Simulation summary

Q: What does r²SCAN give for Zn2GeO4 (Imma) (using the Zn2SiO4 cell parameters)?
A: The average nearest-neighbor distance is 1.842 Å and the average of the 4 shortest interatomic distances from the Ge site is 1.750 Å.

Q: What does LDA give for Sc2CuLiTe4 (I-42m) (remark: without LO-TO splitting)?
A: The highest phonon wavenumber at q = 0 (without LO–TO splitting) is 315 cm⁻¹.